First-principles data

## Na2Sb4O11 in R-3c, No. 167, temperature: 300
Boltzmann equation in the hybrid HSE06 results
average lattice thermal conductivity at 300 K from the Boltzmann transport equation (HSE06): 3.86 W/(m K)
smallest eigenvalue of κ_lat (HSE06, phonon BTE, T = 300 K): 3.30 W/(m K)
max/min LTC anisotropy at 300 K (DFT-HSE06 + BTE): 1.51
mean ratio of phonon linewidth to phonon frequency at 300 K from the Boltzmann equation with HSE06 force constants: 2.32 %
wave-like tunneling fraction of κL at 300 K from the Boltzmann transport equation with HSE06: 14.78 %

## calcium pyroniobate (Ca2Nb2O7) in P-1, No. 2, temperature: 300
Boltzmann equation in the hybrid HSE06 results
average lattice thermal conductivity at 300 K from the Boltzmann transport equation (HSE06): 2.56 W/(m K)
smallest eigenvalue of κ_lat (HSE06, phonon BTE, T = 300 K): 2.22 W/(m K)
max/min LTC anisotropy at 300 K (DFT-HSE06 + BTE): 1.38
mean ratio of phonon linewidth to phonon frequency at 300 K from the Boltzmann equation with HSE06 force constants: 3.06 %
wave-like tunneling fraction of κL at 300 K from the Boltzmann transport equation with HSE06: 19.36 %

## Ca2LaAgF8 in I4/mmm, temperature: 300
Boltzmann equation in the hybrid HSE06 results
average lattice thermal conductivity at 300 K from the Boltzmann transport equation (HSE06): 2.15 W/(m K)
smallest eigenvalue of κ_lat (HSE06, phonon BTE, T = 300 K): 2.13 W/(m K)
max/min LTC anisotropy at 300 K (DFT-HSE06 + BTE): 1.01
mean ratio of phonon linewidth to phonon frequency at 300 K from the Boltzmann equation with HSE06 force constants: 6.80 %
wave-like tunneling fraction of κL at 300 K from the Boltzmann transport equation with HSE06: 24.00 %

## MgCrO4 in Cmcm, temperature: 300
Boltzmann equation in the hybrid HSE06 results
average lattice thermal conductivity at 300 K from the Boltzmann transport equation (HSE06): 7.69 W/(m K)
smallest eigenvalue of κ_lat (HSE06, phonon BTE, T = 300 K): 5.57 W/(m K)
max/min LTC anisotropy at 300 K (DFT-HSE06 + BTE): 1.95
mean ratio of phonon linewidth to phonon frequency at 300 K from the Boltzmann equation with HSE06 force constants: 1.86 %
wave-like tunneling fraction of κL at 300 K from the Boltzmann transport equation with HSE06: 4.32 %

## Mg3SeS2 in P-3m1, No. 164, temperature: 300, grain: 20
Boltzmann equation in the hybrid HSE06 results
average lattice thermal conductivity at 300 K from the Boltzmann transport equation (HSE06): 5.14 W/(m K)
smallest eigenvalue of κ_lat (HSE06, phonon BTE, T = 300 K): 4.69 W/(m K)
max/min LTC anisotropy at 300 K (DFT-HSE06 + BTE): 1.14
mean ratio of phonon linewidth to phonon frequency at 300 K from the Boltzmann equation with HSE06 force constants: 2.13 %
wave-like tunneling fraction of κL at 300 K from the Boltzmann transport equation with HSE06: 6.08 %
HSE06 mean lattice thermal conductivity κ_lat at 300 K including boundary scattering in 20 nm grains: 2.86 W/(m K)

## orthorhombic Y2TiO5, temperature: 300, grain: 1
Boltzmann equation in the hybrid HSE06 results
average lattice thermal conductivity at 300 K from the Boltzmann transport equation (HSE06): 7.28 W/(m K)
smallest eigenvalue of κ_lat (HSE06, phonon BTE, T = 300 K): 5.78 W/(m K)
max/min LTC anisotropy at 300 K (DFT-HSE06 + BTE): 1.69
mean ratio of phonon linewidth to phonon frequency at 300 K from the Boltzmann equation with HSE06 force constants: 2.11 %
wave-like tunneling fraction of κL at 300 K from the Boltzmann transport equation with HSE06: 8.21 %
HSE06 mean phonon thermal conductivity κph from the Boltzmann transport equation at 300 K and 1 nm grain size: 1.22 W/(m K)

## PbBi2Te4 in R-3m, No. 166, temperature: 300
Boltzmann equation in the hybrid HSE06+D3 results
average lattice thermal conductivity at 300 K from the Boltzmann transport equation (HSE06): 1.87 W/(m K)
smallest eigenvalue of κ_lat (HSE06, phonon BTE, T = 300 K): 1.44 W/(m K)
max/min LTC anisotropy at 300 K (DFT-HSE06 + BTE): 1.45
mean ratio of phonon linewidth to phonon frequency at 300 K from the Boltzmann equation with HSE06 force constants: 1.70 %
wave-like tunneling fraction of κL at 300 K from the Boltzmann transport equation with HSE06: 7.00 %

## In2AlP3 in Imm2, No. 44, temperature: 300, grain: 20
Boltzmann equation in the hybrid HSE06 results
average lattice thermal conductivity at 300 K from the Boltzmann transport equation (HSE06): 35.21 W/(m K)
smallest eigenvalue of κ_lat (HSE06, phonon BTE, T = 300 K): 31.27 W/(m K)
max/min LTC anisotropy at 300 K (DFT-HSE06 + BTE): 1.36
mean ratio of phonon linewidth to phonon frequency at 300 K from the Boltzmann equation with HSE06 force constants: 0.54 %
wave-like tunneling fraction of κL at 300 K from the Boltzmann transport equation with HSE06: 0.13 %
HSE06 mean lattice thermal conductivity κ_lat at 300 K including boundary scattering in 20 nm grains: 3.71 W/(m K)

## barium indium oxide (Ba2In2O5) in Ima2, No. 46, temperature: 300
Boltzmann equation in the hybrid HSE06 results
average lattice thermal conductivity at 300 K from the Boltzmann transport equation (HSE06): 2.54 W/(m K)
smallest eigenvalue of κ_lat (HSE06, phonon BTE, T = 300 K): 2.46 W/(m K)
max/min LTC anisotropy at 300 K (DFT-HSE06 + BTE): 1.09
mean ratio of phonon linewidth to phonon frequency at 300 K from the Boltzmann equation with HSE06 force constants: 3.71 %
wave-like tunneling fraction of κL at 300 K from the Boltzmann transport equation with HSE06: 14.94 %

## BaCa2O3 in P-3m1, No. 164, temperature: 300
Boltzmann equation in the hybrid HSE06 results
average lattice thermal conductivity at 300 K from the Boltzmann transport equation (HSE06): 3.82 W/(m K)
smallest eigenvalue of κ_lat (HSE06, phonon BTE, T = 300 K): 3.24 W/(m K)
max/min LTC anisotropy at 300 K (DFT-HSE06 + BTE): 1.27
mean ratio of phonon linewidth to phonon frequency at 300 K from the Boltzmann equation with HSE06 force constants: 3.66 %
wave-like tunneling fraction of κL at 300 K from the Boltzmann transport equation with HSE06: 7.99 %

## Lu2ZrO5 in C2/c, No. 15, temperature: 300
Boltzmann equation in the hybrid HSE06 results
average lattice thermal conductivity at 300 K from the Boltzmann transport equation (HSE06): 5.77 W/(m K)
HSE06 lattice thermal conductivity along the least conductive direction at 300 K: 5.54 W/(m K)
max/min LTC anisotropy at 300 K (DFT-HSE06 + BTE): 1.12
mean ratio of phonon linewidth to phonon frequency at 300 K from the Boltzmann equation with HSE06 force constants: 2.10 %
wave-like tunneling fraction of κL at 300 K from the Boltzmann transport equation with HSE06: 6.00 %

## Sr2Sc2O5 in Pbam, No. 55, temperature: 300
Boltzmann equation in the hybrid HSE06 results
average lattice thermal conductivity at 300 K from the Boltzmann transport equation (HSE06): 2.55 W/(m K)
smallest eigenvalue of κ_lat (HSE06, phonon BTE, T = 300 K): 2.35 W/(m K)
max/min LTC anisotropy at 300 K (DFT-HSE06 + BTE): 1.13
mean ratio of phonon linewidth to phonon frequency at 300 K from the Boltzmann equation with HSE06 force constants: 6.07 %
wave-like tunneling fraction of κL at 300 K from the Boltzmann transport equation with HSE06: 26.36 %

## GaAlN2 in Pna21, temperature: 300
Boltzmann equation in the hybrid HSE06 results
average lattice thermal conductivity at 300 K from the Boltzmann transport equation (HSE06): 112.09 W/(m K)
HSE06 lattice thermal conductivity along the least conductive direction at 300 K: 111.4 W/(m K)
max/min LTC anisotropy at 300 K (DFT-HSE06 + BTE): 1.01
mean ratio of phonon linewidth to phonon frequency at 300 K from the Boltzmann equation with HSE06 force constants: 0.32 %
wave-like tunneling fraction of κL at 300 K from the Boltzmann transport equation with HSE06: 0.13 %

## Ga4GeSb2Te in I-4, No. 82, temperature: 300, grain: 20
Boltzmann equation in the hybrid HSE06 results
average lattice thermal conductivity at 300 K from the Boltzmann transport equation (HSE06): 12.99 W/(m K)
smallest eigenvalue of κ_lat (HSE06, phonon BTE, T = 300 K): 11.84 W/(m K)
max/min LTC anisotropy at 300 K (DFT-HSE06 + BTE): 1.15
mean ratio of phonon linewidth to phonon frequency at 300 K from the Boltzmann equation with HSE06 force constants: 0.73 %
wave-like tunneling fraction of κL at 300 K from the Boltzmann transport equation with HSE06: 0.63 %
HSE06 mean lattice thermal conductivity κ_lat at 300 K including boundary scattering in 20 nm grains: 2.68 W/(m K)

## chalcopyrite LiInTe2 in I-42d, temperature: 300
Boltzmann equation in the hybrid HSE06 results
average lattice thermal conductivity at 300 K from the Boltzmann transport equation (HSE06): 5.68 W/(m K)
smallest eigenvalue of κ_lat (HSE06, phonon BTE, T = 300 K): 4.97 W/(m K)
max/min LTC anisotropy at 300 K (DFT-HSE06 + BTE): 1.43
mean ratio of phonon linewidth to phonon frequency at 300 K from the Boltzmann equation with HSE06 force constants: 1.23 %
wave-like tunneling fraction of κL at 300 K from the Boltzmann transport equation with HSE06: 1.23 %

## rhodium diarsenide (RhAs2) in P21/c, No. 14, temperature: 300
Boltzmann equation in the hybrid HSE06 results
average lattice thermal conductivity at 300 K from the Boltzmann transport equation (HSE06): 33.35 W/(m K)
smallest eigenvalue of κ_lat (HSE06, phonon BTE, T = 300 K): 28.90 W/(m K)
max/min LTC anisotropy at 300 K (DFT-HSE06 + BTE): 1.24
mean ratio of phonon linewidth to phonon frequency at 300 K from the Boltzmann equation with HSE06 force constants: 0.20 %
wave-like tunneling fraction of κL at 300 K from the Boltzmann transport equation with HSE06: 0.00 %